Crystal  Symmetry  System  Theory  Remark  Result
AgAl7  P4/mmm  -  vdW-DF  -  volume 17.4 Å³ per atom
Hf2 Mo2 V1  R-3m, #166  [11-20] axis strained uniaxially by +1.2%  HSE06  without LO-TO splitting  top optical phonon 231 cm⁻¹